DFT results

Formula  Case  Functional  Remark  ¹¹⁵In quadrupolar coupling constant C_Q [MHz]
non-crystalline InGaZnO4 formed by cooling at 270 kelvin per picosecond  In atom (bonded to 5 O at 2.08 to 2.18 Å), sample 4, generated by quenching, no defect introduced  r2SCAN with semicore states  such values missed their lab check, which had only other elements; a learned potential made the glass  260